[LAK on r2SCAN geometries] glassy InGaZnO4, Zn atom (bonded to 4 O; 2.85 Å from the defect) at an O vacancy (charge +2; the missing O was bonded to 1 Ga and 2 Zn; nearest metals Zn at 2.6 Å, Zn at 2.8 Å, Zn at 2.9 Å, Ga at 2.9 Å and Ga at 3.5 Å) (remark: such values missed their lab check; a learned potential made the glass): nuclear quadrupole coupling constant C_Q of ⁶⁷Zn = -23.2 MHz